DFT results

| compound | symmetry | case | theory | remark | ⁶⁹Ga isotropic hyperfine coupling [MHz] | ⁶⁹Ga anisotropic hyperfine parameter b (A∥ = a + 2b) [MHz] |
|---|---|---|---|---|---|---|
| wurtzite GaN | P63mc | B on Ga's site next to Fe on Ga's site, charge +1, spin 3, about C1 symmetry, nucleus: Ga with 4 N at 1.93 to 1.95 Å, 5.5 Å from the atom with the most spin | PBEsol on HSE06 geometries | a state with opposed spins is lower; not HSE06's ground state; the isotropic part lacks core polarization | -13.0 | -0.29 |